First-principles data

| Crystal | Space group | System | Method | Remark | Result |
|---|---|---|---|---|---|
| BeAg2HfS4 | I-42m, #121 | - | vdW-DF3-opt2 | doubtful | mh* (harmonic average over directions) 2.107 m0 |
| Ga2Se2Te | I4_1md, #109 | under biaxial strain of +0.75% in the (001) plane | SOGGA | - | mh* (harmonic average over directions) 0.368 m0; E_strained − E_unstrained 0.455 meV per atom; ⟨σ∥⟩ (tension positive) 0.451 GPa |
| C6H11AuCl2S3 | P2_12_12_1, #19 | +1% strain applied along the [001] axis | BEEF-vdW | - | mh* (harmonic average over directions) 5.035 m0 |
| CaSbAsO6 | P312, #149 | - | HSE06 | doubtful | mh* (harmonic average over directions) 3.753 m0 |